At the optB88-vdW//rev-vdW-DF2 level, the reaction 1/2 [RhCl(CO)2]2(g) + HCHO(g) → Rh(s) + 3 CO(g) + 1/2 H2(g) + HCl(g) (remark: this method missed its lab check, putting depositions too far uphill) shows a Gibbs reaction energy at 200 °C, all gases at 1 bar each of -0.17 eV and a Gibbs reaction energy at 300 °C, all gases at 1 bar each of -0.58 eV.
According to RPBE//rev-vdW-DF2, the reaction Sc(Me-amd)3(g) + 3 [Al(CH3)2Cl]2(g) → Al3Sc(s) + 3 Al(CH3)Cl2(g) + 3 CH3CHNCH3(g) + 9/2 C2H4(g) + 3 HCN(g) + 6 H2(g) (Me-amd: N,N'-dimethylacetamidinate) (remark: this method missed its lab check, putting depositions too far uphill) has a Gibbs reaction energy at 300 °C, all gases at 1 bar each of 0.48 eV and a Gibbs reaction energy at 400 °C, all gases at 1 bar each of -1.59 eV.
According to r2SCAN+rVV10//rev-vdW-DF2, the reaction 1/2 [RuF5]2(g) + 5/2 N2H4(g) → Ru(s) + 5/2 NHNH(g) + 5 HF(g) (remark: this method missed its lab check, putting depositions too far uphill) has a Gibbs reaction energy at 200 °C, all gases at 1 bar each of -2.61 eV, a Gibbs reaction energy at 300 °C, all gases at 1 bar each of -3.25 eV and a Gibbs reaction energy at 400 °C, all gases at 1 bar each of -3.88 eV.
According to RPBE//rev-vdW-DF2, Mo(PF3)6(g) + 2/3 Si3H8(g) → MoSi2(s) + 6 PF3(g) + 8/3 H2(g) (remark: this method missed its lab check, putting depositions too far uphill) has a Gibbs reaction energy at 200 °C, all gases at 1 bar each of -5.06 eV, a Gibbs reaction energy at 300 °C, all gases at 1 bar each of -6.07 eV and a Gibbs reaction energy at 400 °C, all gases at 1 bar each of -7.06 eV.